Simulation summary

an O vacancy with added 2 H near the interface of SiO2 on Si0.75Ge0.25(110) strained to Si, 0.3 Å into the amorphous SiO2 from interface 1 by DFT-r2SCAN (remark: one site in one model; a metastable level in HSE06; the passivant doesn't stay bonded at the defect; the same calculation in HSE06 missed its lab check) -> transition level above valence band of Si0.75Ge0.25 (+2/+1) 0.20 eV